Relaxed structures from a DFT study of Ga on Ti's site at the coherent twin boundary through the cations on (111) in TiN (Fm-3m)

They can include metastable forms and reference structures, such as a clean host or a free molecule. Learned potentials proposed many of the starting structures, and made any amorphous part.

A guest at one site (GaN126Ti125), relaxed in r2SCAN:
252
Lattice="8.9782 0 0 -4.4891 7.7754 0 0 0 34.3876" pbc="T T T"
Ti 4.489 0.863 1.146
Ti 7.482 0.863 1.146
Ti 0.001 3.456 1.146
Ti 2.992 3.456 1.146
Ti 5.985 3.456 1.148
Ti -1.496 6.048 1.146
Ti 1.496 6.048 1.145
Ti 4.488 6.048 1.146
Ti 1.496 0.864 1.152
N -0.002 1.729 2.364
N 2.994 1.729 2.364
N 5.985 1.729 2.363
N -1.497 4.319 2.363
N 1.496 4.319 2.366
N 4.49 4.319 2.363
N -2.993 6.91 2.364
N 0 6.912 2.366
N 2.993 6.912 2.366
Ti 0.002 0.001 3.579
Ti 2.991 0.001 3.579
Ti 5.985 0.004 3.583
Ti -1.493 2.59 3.584
Ti 1.496 2.59 3.579
Ti 4.486 2.59 3.584
Ti -2.993 5.187 3.584
Ti -0.004 5.181 3.583
Ti 2.997 5.181 3.583
N 1.496 0.864 4.804
N 4.491 0.861 4.817
N 7.48 0.861 4.817
N 0.002 3.459 4.817
N 2.991 3.459 4.817
N 5.985 3.456 4.815
N -1.492 6.047 4.817
N 1.496 6.048 4.807
N 4.485 6.047 4.817
Ti -0.003 1.729 6.019
Ti 2.995 1.729 6.019
Ti 5.985 1.734 6.037
Ti -1.501 4.317 6.037
Ti 1.496 4.331 6.032
Ti 4.494 4.317 6.037
Ti -2.993 6.908 6.019
Ti 0.01 6.906 6.032
Ti 2.983 6.906 6.032
N 0.006 0.003 7.225
N 2.987 0.003 7.225
N 5.985 -0.001 7.228
N -1.493 2.59 7.231
N 1.496 2.585 7.225
N 4.486 2.59 7.231
N -2.993 5.188 7.231
N 0 5.184 7.228
N 2.992 5.184 7.228
Ga 1.496 0.864 8.526
Ti 4.516 0.855 8.525
Ti 7.455 0.855 8.525
Ti -0.006 3.483 8.525
Ti 2.999 3.483 8.525
Ti 5.985 3.456 8.526
Ti -1.475 6.029 8.525
Ti 1.496 6.048 8.525
Ti 4.468 6.029 8.525
N 0.006 0.004 9.826
N 2.987 0.004 9.826
N 5.985 -0.001 9.822
N -1.493 2.59 9.82
N 1.496 2.585 9.826
N 4.486 2.59 9.82
N -2.993 5.188 9.82
N 0.001 5.184 9.822
N 2.992 5.184 9.822
Ti -0.003 1.73 11.033
Ti 2.996 1.73 11.033
Ti 5.985 1.733 11.013
Ti -1.501 4.317 11.013
Ti 1.496 4.33 11.018
Ti 4.494 4.317 11.013
Ti -2.993 6.908 11.033
Ti 0.009 6.906 11.018
Ti 2.983 6.906 11.018
N 1.496 0.864 12.247
N 4.491 0.86 12.234
N 7.48 0.86 12.234
N 0.002 3.459 12.234
N 2.991 3.459 12.234
N 5.985 3.456 12.236
N -1.492 6.047 12.234
N 1.496 6.048 12.244
N 4.485 6.047 12.234
Ti 0.002 0.001 13.471
Ti 2.991 0.001 13.471
Ti 5.985 0.005 13.467
Ti -1.493 2.59 13.466
Ti 1.496 2.59 13.471
Ti 4.485 2.59 13.466
Ti -2.993 5.188 13.466
Ti -0.004 5.181 13.467
Ti 2.997 5.181 13.467
N -0.002 1.729 14.687
N 2.994 1.729 14.687
N 5.985 1.729 14.687
N -1.497 4.319 14.687
N 1.496 4.319 14.685
N 4.49 4.319 14.687
N -2.993 6.91 14.687
N 0 6.912 14.685
N 2.993 6.912 14.685
Ti 1.496 0.864 15.897
Ti 4.489 0.863 15.906
Ti 7.482 0.863 15.906
Ti 0.001 3.456 15.906
Ti 2.992 3.456 15.906
Ti 5.985 3.456 15.902
Ti -1.496 6.048 15.906
Ti 1.496 6.048 15.905
Ti 4.488 6.048 15.906
N 0.001 0 17.127
N 2.992 0 17.127
N 5.985 0.001 17.127
N -1.497 2.592 17.125
N 1.496 2.591 17.127
N 4.489 2.592 17.125
N -2.993 5.183 17.125
N -0.001 5.183 17.127
N 2.993 5.183 17.127
Ti 5.985 1.728 18.349
Ti -1.497 4.319 18.349
Ti 1.496 4.322 18.349
Ti 4.489 4.319 18.349
Ti 0.002 6.91 18.349
Ti 2.991 6.91 18.349
Ti -0.001 1.728 18.35
Ti 2.994 1.728 18.35
Ti -2.993 6.91 18.35
N 1.496 0.864 19.565
N 4.489 0.864 19.567
N 7.482 0.864 19.567
N 0.001 3.455 19.567
N 2.992 3.455 19.567
N 5.985 3.456 19.566
N -1.496 6.048 19.567
N 1.496 6.048 19.567
N 4.489 6.048 19.567
Ti 0.002 0.001 20.782
Ti 2.991 0.001 20.782
Ti 5.985 0 20.78
Ti -1.497 2.592 20.782
Ti 1.496 2.59 20.782
Ti 4.49 2.592 20.782
Ti -2.993 5.183 20.782
Ti 0 5.183 20.78
Ti 2.993 5.183 20.78
N 0 1.728 22.018
N 2.993 1.728 22.018
N 5.985 1.728 22.018
N -1.496 4.32 22.018
N 1.496 4.32 22.018
N 4.489 4.32 22.018
N -2.993 6.911 22.018
N 0.001 6.911 22.018
N 2.992 6.911 22.018
Ti 1.496 0.864 23.237
Ti 4.488 0.864 23.236
Ti 7.483 0.864 23.236
Ti 0 3.455 23.236
Ti 2.993 3.455 23.236
Ti 5.985 3.456 23.238
Ti -1.497 6.048 23.236
Ti 1.496 6.048 23.24
Ti 4.49 6.048 23.236
N 0 0 24.426
N 2.993 0 24.426
N 5.985 0 24.425
N -1.497 2.592 24.426
N 1.496 2.592 24.426
N 4.49 2.592 24.426
N -2.993 5.183 24.426
N 0 5.184 24.425
N 2.993 5.184 24.425
Ti 0 1.728 25.719
Ti 2.993 1.728 25.719
Ti 5.985 1.727 25.719
Ti -1.496 4.32 25.719
Ti 1.496 4.319 25.719
Ti 4.488 4.32 25.719
Ti -2.993 6.911 25.719
Ti 0 6.912 25.719
Ti 2.993 6.912 25.719
N 0 0 27.013
N 2.993 0 27.013
N 5.985 0 27.013
N -1.497 2.592 27.013
N 1.496 2.592 27.013
N 4.49 2.592 27.013
N -2.993 5.183 27.013
N 0 5.184 27.013
N 2.993 5.184 27.013
Ti 1.496 0.864 28.201
Ti 4.488 0.864 28.202
Ti 7.483 0.864 28.202
Ti 0 3.455 28.202
Ti 2.993 3.455 28.202
Ti 5.985 3.456 28.2
Ti -1.497 6.048 28.202
Ti 1.496 6.048 28.198
Ti 4.49 6.048 28.202
N 0 1.728 29.421
N 2.993 1.728 29.421
N 5.985 1.728 29.421
N -1.496 4.32 29.421
N 1.496 4.32 29.421
N 4.489 4.32 29.421
N -2.993 6.911 29.421
N 0.001 6.911 29.421
N 2.992 6.911 29.421
Ti 0.002 0.001 30.657
Ti 2.991 0.001 30.657
Ti 5.985 0 30.659
Ti -1.497 2.592 30.657
Ti 1.496 2.59 30.657
Ti 4.489 2.592 30.657
Ti -2.993 5.183 30.657
Ti 0 5.183 30.659
Ti 2.993 5.183 30.659
N 1.496 0.864 31.873
N 4.489 0.864 31.872
N 7.482 0.864 31.872
N 0.001 3.455 31.872
N 2.992 3.455 31.872
N 5.985 3.456 31.872
N -1.496 6.048 31.872
N 1.496 6.048 31.872
N 4.489 6.048 31.872
Ti -0.001 1.728 33.088
Ti 2.994 1.728 33.088
Ti 5.985 1.728 33.089
Ti -1.496 4.32 33.089
Ti 1.496 4.322 33.089
Ti 4.489 4.32 33.089
Ti -2.993 6.91 33.088
Ti 0.002 6.91 33.089
Ti 2.991 6.91 33.089
N 0.001 0 34.311
N 2.992 0 34.311
N 5.985 0.001 34.312
N -1.497 2.592 34.313
N 1.496 2.591 34.311
N 4.49 2.592 34.313
N -2.993 5.183 34.313
N -0.001 5.183 34.312
N 2.993 5.183 34.312

A guest at one site (GaN126Ti125), relaxed in r2SCAN:
252
Lattice="8.9782 0 0 -4.4891 7.7754 0 0 0 34.3876" pbc="T T T"
Ga 1.496 0.864 1.135
Ti 5.985 3.456 1.145
Ti 4.515 0.864 1.157
Ti 7.456 0.864 1.157
Ti -0.013 3.478 1.157
Ti 3.006 3.478 1.157
Ti -1.484 6.025 1.157
Ti 1.496 6.048 1.15
Ti 4.476 6.025 1.157
N 0.022 1.715 2.353
N 2.971 1.715 2.353
N 5.985 1.732 2.375
N -1.5 4.318 2.375
N 1.496 4.319 2.37
N 4.493 4.318 2.375
N -2.993 6.936 2.353
N -0.001 6.912 2.37
N 2.993 6.912 2.37
Ti 1.496 2.597 3.603
Ti 4.508 2.602 3.588
Ti 7.463 2.602 3.588
Ti 0.007 5.188 3.582
Ti 2.986 5.188 3.582
Ti 5.985 5.162 3.588
Ti -1.492 7.773 3.603
Ti 1.496 7.767 3.582
Ti 4.484 7.773 3.603
N 1.496 0.864 4.825
N 4.489 0.867 4.82
N 7.482 0.867 4.82
N -0.003 3.454 4.82
N 2.996 3.454 4.82
N 5.985 3.456 4.832
N -1.499 6.046 4.82
N 1.496 6.048 4.827
N 4.492 6.046 4.82
Ti 0.006 1.724 6.043
Ti 2.987 1.724 6.043
Ti 5.985 1.725 6.039
Ti -1.494 4.321 6.039
Ti 1.496 4.319 6.042
Ti 4.486 4.321 6.039
Ti -2.993 6.918 6.043
Ti -0.001 6.912 6.042
Ti 2.994 6.912 6.042
N 5.985 0 7.234
N -1.497 2.592 7.23
N 1.496 2.594 7.234
N 4.489 2.592 7.23
N -2.993 5.183 7.23
N 0 5.184 7.234
N 2.993 5.184 7.234
N -1.495 7.774 7.234
N 4.487 7.774 7.234
Ti 1.496 0.864 8.526
Ti 4.49 0.865 8.528
Ti 7.481 0.865 8.528
Ti -0.001 3.455 8.528
Ti 2.994 3.455 8.528
Ti 5.985 3.456 8.53
Ti -1.497 6.047 8.528
Ti 1.496 6.048 8.527
Ti 4.49 6.047 8.528
N 2.994 -0.001 9.821
N 5.985 0 9.821
N 8.977 -0.001 9.821
N -1.496 2.592 9.82
N 1.496 2.593 9.821
N 4.489 2.592 9.82
N -2.993 5.184 9.82
N 0 5.184 9.821
N 2.992 5.184 9.821
Ti 0.001 1.728 11.009
Ti 2.992 1.728 11.009
Ti 5.985 1.728 11.007
Ti -1.496 4.32 11.007
Ti 1.496 4.32 11.009
Ti 4.489 4.32 11.007
Ti -2.993 6.912 11.009
Ti 0 6.911 11.009
Ti 2.992 6.911 11.009
N 1.496 0.864 12.229
N 4.489 0.864 12.229
N 7.482 0.864 12.229
N 0 3.456 12.229
N 2.993 3.456 12.229
N 5.985 3.456 12.228
N -1.497 6.047 12.229
N 1.496 6.048 12.23
N 4.489 6.047 12.229
Ti 0 0 13.467
Ti 2.992 0 13.467
Ti 5.985 0 13.468
Ti -1.497 2.592 13.469
Ti 1.496 2.591 13.467
Ti 4.489 2.592 13.469
Ti -2.993 5.183 13.469
Ti 0 5.184 13.468
Ti 2.992 5.184 13.468
N 0 1.728 14.682
N 2.993 1.728 14.682
N 5.985 1.728 14.681
N -1.496 4.32 14.681
N 1.496 4.32 14.682
N 4.489 4.32 14.681
N -2.993 6.912 14.682
N 0 6.911 14.682
N 2.993 6.911 14.682
Ti 1.496 0.864 15.897
Ti 4.49 0.864 15.897
Ti 7.481 0.864 15.897
Ti 0 3.456 15.897
Ti 2.993 3.456 15.897
Ti 5.985 3.456 15.897
Ti -1.496 6.047 15.897
Ti 1.496 6.048 15.898
Ti 4.489 6.047 15.897
N 0 0 17.122
N 2.993 0 17.122
N 5.985 0 17.123
N -1.496 2.592 17.123
N 1.496 2.592 17.122
N 4.489 2.592 17.123
N -2.993 5.184 17.123
N 0 5.184 17.123
N 2.993 5.184 17.123
Ti 0 1.728 18.347
Ti 2.993 1.728 18.347
Ti 5.985 1.728 18.347
Ti -1.496 4.32 18.347
Ti 1.496 4.319 18.347
Ti 4.489 4.32 18.347
Ti -2.993 6.911 18.347
Ti 0 6.912 18.347
Ti 2.993 6.912 18.347
N 1.496 0.864 19.564
N 4.489 0.864 19.563
N 7.482 0.864 19.563
N 0 3.456 19.563
N 2.993 3.456 19.563
N 5.985 3.456 19.564
N -1.496 6.047 19.563
N 1.496 6.048 19.564
N 4.489 6.047 19.563
Ti 0 0 20.778
Ti 2.993 0 20.778
Ti 5.985 0 20.778
Ti -1.496 2.592 20.778
Ti 1.496 2.592 20.778
Ti 4.489 2.592 20.778
Ti -2.993 5.184 20.778
Ti 0 5.183 20.778
Ti 2.993 5.183 20.778
N 0 1.728 22.016
N 2.993 1.728 22.016
N 5.985 1.728 22.016
N -1.497 4.32 22.016
N 1.496 4.319 22.016
N 4.489 4.32 22.016
N -2.993 6.911 22.016
N 0 6.912 22.016
N 2.993 6.912 22.016
Ti 1.496 0.864 23.234
Ti 4.489 0.864 23.236
Ti 7.482 0.864 23.236
Ti 0 3.456 23.236
Ti 2.992 3.456 23.236
Ti 5.985 3.456 23.235
Ti -1.496 6.048 23.236
Ti 1.496 6.048 23.232
Ti 4.489 6.048 23.236
N 0 0 24.425
N 2.993 0 24.425
N 5.985 -0.001 24.424
N -1.496 2.592 24.425
N 1.496 2.592 24.425
N 4.489 2.592 24.425
N -2.993 5.184 24.425
N 0 5.184 24.424
N 2.992 5.184 24.424
Ti 0 1.728 25.719
Ti 2.993 1.728 25.719
Ti 5.985 1.729 25.72
Ti -1.497 4.319 25.72
Ti 1.496 4.32 25.719
Ti 4.49 4.319 25.72
Ti -2.993 6.912 25.719
Ti 0.001 6.911 25.719
Ti 2.992 6.911 25.719
N 0.001 0 27.013
N 2.992 0 27.013
N 5.985 0.001 27.013
N -1.497 2.592 27.014
N 1.496 2.591 27.013
N 4.489 2.592 27.014
N -2.993 5.183 27.014
N -0.001 5.183 27.013
N 2.993 5.183 27.013
Ti 1.496 0.864 28.212
Ti 4.488 0.864 28.198
Ti 7.483 0.864 28.198
Ti 0 3.454 28.198
Ti 2.992 3.454 28.198
Ti 5.985 3.456 28.207
Ti -1.497 6.049 28.198
Ti 1.496 6.048 28.195
Ti 4.49 6.049 28.198
N -0.003 1.729 29.42
N 2.995 1.729 29.42
N 5.985 1.728 29.42
N -1.496 4.32 29.42
N 1.496 4.321 29.421
N 4.489 4.32 29.42
N -2.993 6.908 29.42
N 0.001 6.911 29.421
N 2.992 6.911 29.421
Ti 0.004 0.002 30.66
Ti 2.989 0.002 30.66
Ti 5.985 0.01 30.664
Ti -1.49 2.588 30.661
Ti 1.496 2.587 30.66
Ti 4.483 2.588 30.661
Ti -2.993 5.191 30.661
Ti -0.009 5.179 30.664
Ti 3.001 5.179 30.664
N 1.496 0.864 31.874
N 4.491 0.86 31.876
N 7.48 0.86 31.876
N 0.003 3.459 31.876
N 2.99 3.459 31.876
N 5.985 3.456 31.869
N -1.492 6.048 31.876
N 1.496 6.048 31.864
N 4.485 6.048 31.876
Ti -0.012 1.735 33.067
Ti 3.005 1.735 33.067
Ti 5.985 1.73 33.094
Ti -1.498 4.318 33.094
Ti 1.496 4.335 33.084
Ti 4.491 4.318 33.094
Ti -2.993 6.898 33.067
Ti 0.014 6.904 33.084
Ti 2.979 6.904 33.084
N 0.018 0.011 34.329
N 2.975 0.011 34.329
N -1.495 2.591 34.315
N 1.496 2.571 34.329
N 4.488 2.591 34.315
N -2.993 5.185 34.315
N 0.003 5.185 34.31
N 2.989 5.185 34.31
N 1.496 7.772 34.31
